First-principles data

r2SCAN+U+rVV10 predicts that Fe2OCl4 (space group P21/m) has a largest atom-resolved magnetic moment of 3.89 μB, a saturation magnetization of 0.00 T and an energy advantage of parallel spin alignment over the best alternative arrangement of -35 meV per magnetic atom.

r2SCAN predicts that KTi2F7 (space group I4/mmm) has a largest atom-resolved magnetic moment of 0.64 μB, a saturation magnetization of 0.00 T and an energy advantage of parallel spin alignment over the best alternative arrangement of -22 meV per magnetic atom.